First-principles data

B3LYP gives BaCe2ZnS5 [I4/mcm] a theoretical gap between filled and empty levels of 1.990 eV and a largest spin moment on one atom of 0.978 μB. HSE predicts that TaNb7As3P5 [C2] has a theoretical gap between filled and empty levels of 0.061 eV.